Formula; Space group; Case; Method; V/N [Å3/atom]
orthorhombic As1 K1 Li2; Pmmn, no. 59; -; r2SCAN; 23.2
monoclinic Hf1 N4 Ta1 Zr2; P2/m, no. 10; -; r2SCAN; 11.5
In5GaAs2Sb4; C2; -; GAM; 34.7
triclinic In1 Li2 S1 Sc1 Se3; P1, no. 1; -; LDA; 24.1
Ir4NiSi2; R-3m; +4.5% biaxial strain in the (0001) plane; PET-OMAD-S (machine-learned potential); 14.2
cubic Ca1 Cu5; F-43m, no. 216; -; PBEsol; 14.0
rhombohedral Au1 Ca2 P1; R3m, no. 160; -; r2SCAN; 27.0
monoclinic Sn2 Te5; C2/m, no. 12; -; PET-MAD-S 1.6 (machine-learned potential); 36.5
hexagonal Lu1 N2 Ta1; P63/mmc, no. 194; -; HSE06; 11.5
tetragonal Co2 Pd1 Pt1 Si2; P4mm, no. 99; -; PBEsol; 12.4
tetragonal Al2 Au1 Ba1 Zn1; I4mm, no. 107; -; r2SCAN; 22.6
AgCd2InSe4; Cm; -; HSE06; 28.7
rhombohedral Ir1 Nb2 Ti3; R-3m, no. 166; -; SCAN+rVV10; 16.5
monoclinic Al1 Ga1 N4 Sc2; C2/m, no. 12; under an applied pressure of 4 GPa; MS0; 10.0
NiAs-type BaO; P63/mmc, no. 194; initial symmetry P63/mmc; LDA; 19.3
tetragonal Al2 Ni1 Pt1; P4/mmm, no. 123; -; PBEsol; 13.1
trigonal Lu2 O2 Te1; P-3m1, no. 164; -; PBEsol; 17.4
Cd4SeS2Te; Pm; -; LDA; 26.6
SnGeTe2; P4/mmm; -; LAK; 31.7
hexagonal Au1 O2 Sc1; P63/mmc, no. 194; -; r2SCAN; 13.8
orthorhombic C2 N1 V3; Immm, no. 71; under biaxial strain of +1% in the (001) plane; GFN1-xTB (tight binding); 8.8
tetragonal Co2 Ni1 Pd1 Zr8; P422, no. 89; -; r2SCAN; 18.7
tetragonal Al4 Ti5 Zn1; P4/mmm, no. 123; -; vdW-DF3-opt2; 15.7
LiMgSb; P63mc; -; r2SCAN; 24.3